Calculations on ordered MoS$_{0.75}$Se$_{0.5}$Te$_{0.75}$ (Cm) with PBE+D3(BJ) yield an average distance d$_{avg}$ from Mo to the 6 nearest atoms of 2.553 angstrom.